When Fe2KCl6 (space group P-1) is calculated with r2SCAN+U+rVV10, the Vzz(K) is -0.83 ×10²¹ V/m², the EFG asymmetry (K) is 0.78, the unsigned quadrupole coupling constant (QCC) of K is 1.21 MHz and the maximum potassium nuclear quadrupole resonance (NQR) frequency is 0.666 MHz.
We ran r2SCAN+rVV10 on TaHfTe4 (space group P2/m) and found that its Vzz(Hf) is -14.8 ×10²¹ V/m², its EFG asymmetry (Hf) is 0.21, its unsigned quadrupole coupling constant (QCC) of Hf is 1207 MHz, its maximum hafnium nuclear quadrupole resonance (NQR) frequency is 258 MHz, its Vzz(Ta) is -16.9 ×10²¹ V/m² and its EFG asymmetry (Ta) is 0.29.
When SnCuPt2 (space group I4/mmm) is calculated with r²SCAN, the Vzz(Cu) is -3.67 ×10²¹ V/m², the EFG asymmetry (Cu) is 0.00, the unsigned quadrupole coupling constant (QCC) of Cu is 19.5 MHz, the maximum copper nuclear quadrupole resonance (NQR) frequency is 9.76 MHz, the Vzz(Sn) is -5.43 ×10²¹ V/m² and the EFG asymmetry (Sn) is 0.00.
We ran r²SCAN on ScLaSi3 (space group Cmcm) and found that its Vzz(La) is -3.88 ×10²¹ V/m², its EFG asymmetry (La) is 0.21, its unsigned quadrupole coupling constant (QCC) of La is 19.3 MHz, its maximum lanthanum nuclear quadrupole resonance (NQR) frequency is 4.12 MHz, its Vzz(Sc) is -1.50 ×10²¹ V/m² and its EFG asymmetry (Sc) is 0.48.
When Au4Mn (space group I4/m) is calculated with r²SCAN, the Vzz(Mn) is -0.61 ×10²¹ V/m², the EFG asymmetry (Mn) is 0.00, the unsigned quadrupole coupling constant (QCC) of Mn is 4.89 MHz and the maximum manganese nuclear quadrupole resonance (NQR) frequency is 1.47 MHz.
We ran r²SCAN on Nd2Ti2O5S2 (space group I4/mmm) and found that its Vzz(Ti) is 2.50 ×10²¹ V/m², its EFG asymmetry (Ti) is 0.00, its unsigned quadrupole coupling constant (QCC) of Ti is 14.9 MHz, its maximum titanium nuclear quadrupole resonance (NQR) frequency is 3.20 MHz, its Vzz(S) is 1.42 ×10²¹ V/m² and its EFG asymmetry (S) is 0.00.
We ran r2SCAN+rVV10 on Sn2Na6Se7 (space group C2/c) and found that its Vzz(Sn) is 7.75 ×10²¹ V/m² and its EFG asymmetry (Sn) is 0.16.
We ran r2SCAN+rVV10 on NaPb2YBr8 (space group P2/m) and found that its Vzz(Na) is 0.174 ×10²¹ V/m², its EFG asymmetry (Na) is 0.81, its unsigned quadrupole coupling constant (QCC) of Na is 0.438 MHz, its maximum sodium nuclear quadrupole resonance (NQR) frequency is 0.242 MHz, its Vzz(Pb) is 6.78 ×10²¹ V/m² and its EFG asymmetry (Pb) is 0.71.
We ran r2SCAN+rVV10 on SnSr2Te3 (space group Immm) and found that its Vzz(Sr) is -0.89 ×10²¹ V/m², its EFG asymmetry (Sr) is 0.39, its unsigned quadrupole coupling constant (QCC) of Sr is 6.59 MHz, its maximum strontium nuclear quadrupole resonance (NQR) frequency is 1.09 MHz, its Vzz(Sn) is 1.03 ×10²¹ V/m² and its EFG asymmetry (Sn) is 0.60.
We ran r²SCAN on Au2AgMg3YGd2 (space group Amm2) and found that its Vzz(Gd) is 6.84 ×10²¹ V/m², its EFG asymmetry (Gd) is 0.32, its unsigned quadrupole coupling constant (QCC) of Gd is 210 MHz, its maximum gadolinium nuclear quadrupole resonance (NQR) frequency is 107 MHz, its Vzz(Y) is 3.24 ×10²¹ V/m² and its EFG asymmetry (Y) is 0.08.
When Y3AlSi3 (space group Cmcm) is calculated with r²SCAN, the Vzz(Al) is -1.78 ×10²¹ V/m², the EFG asymmetry (Al) is 0.23, the unsigned quadrupole coupling constant (QCC) of Al is 6.33 MHz and the maximum aluminum nuclear quadrupole resonance (NQR) frequency is 1.88 MHz.
We ran r2SCAN+rVV10 on CsAcSnS4 (space group P21/m) and found that its Vzz(Cs) is 4.39 ×10²¹ V/m², its EFG asymmetry (Cs) is 0.22, its unsigned quadrupole coupling constant (QCC) of Cs is 0.364 MHz, its maximum cesium nuclear quadrupole resonance (NQR) frequency is 0.078 MHz, its Vzz(Ac) is 20.1 ×10²¹ V/m² and its EFG asymmetry (Ac) is 0.86.